Computed values

Compound	Symmetry	System	Theory	Remark	Transition level ε(-1/-4) measured from the VBM [eV]	Transition level ε(-1/-4) measured down from the CBM [eV]
monoclinic HfO2	P21/c	Hf vacancy	HSE	the host may rearrange around v_Hf(-1); v_Hf(-4) may not be converged	2.08	3.61